HSE06 run on trigonal Se6SnTe4Ti4 in P3m1, fixed Hf4SnSe6Te4 cell finished: calculated band gap = 0.00 eV
r²SCAN+D3(BJ) run on rhombohedral In2O in R-3m finished: mean density of states in a window of roughly ±0.2 eV centred on EF = 0.187 states/eV per atom
SevenNet-l3i5+D3(BJ) (machine-learned potential) run on Zn3Bi2S2Cl8 in C2/m (remark: without LO-TO splitting) finished: ω_max(Γ) = 371 cm^-1
HSE06 run on K5CuP2 in R-3m finished: calculated Eg (direct) = 1.780 eV